formula; case; theory; remark; surface coverage that minimizes the energy per molecule (out of 3.85, 4.49 and 5.39) [molecules/nm²]
bare Ti(0001) substrate; ordered monolayer of the amine C8H19N (R-NH2 → RNH2*, R = octyl); optB88-vdW on rev-vdW-DF2 geometries; "this kind of calculation missed its lab check; r2SCAN+rVV10's magnetism here may be an artefact; at one density or more, without spin, though the layer may be magnetic"; 3.85